First-principles data

CoGaY [No. 157], In atom occupying a Ga lattice site, 1/9 substitution / PET-OMAD-S (machine-learned potential) / substitutional energy: 0.48 eV
In<sub>3</sub>Se<sub>4</sub> [No. 215] / SevenNet-l3i5 (machine-learned potential) / ΔE<sub>f</sub>: -0.51 eV/atom
B<sub>2</sub>Ga<sub>2</sub>O<sub>7</sub>Sr [No. 155] / optB86b-vdW (remark: doubtful: it includes the strain energy of another functional's geometry) / ΔE<sub>f</sub>: -2.48 eV/atom
BeCdSn2As4 [I-4], Si substituting for Sn (site 2 of 2), 1 in 8 / DD-RSH-CAM / calculated largest energy gap near the Fermi level: 0.878 eV / calculated ε(lowest unoccupied) − ε(highest occupied): 0.878 eV
Ag<sub>4</sub>GeHg<sub>2</sub>S<sub>6</sub>SiTe<sub>2</sub> [No. 6] / r²SCAN / ΔE<sub>f</sub>: -0.29 eV/atom
NaLiBe2P2 [P-3m1], (11-20) surface, 3.6 Å film / MS1 / ionization potential (IP): 4.27 eV
TbScGe, (001) film, about 8 Å thick, with Y for the outermost Tb / HSE12 / work function: 2.54 eV
CoPTi [No. 62], (010) surface, 3.5 Å thin film / r²SCAN / density of electronic states g(E) within roughly 0.2 eV on either side of the Fermi level: 0.999 states/eV per atom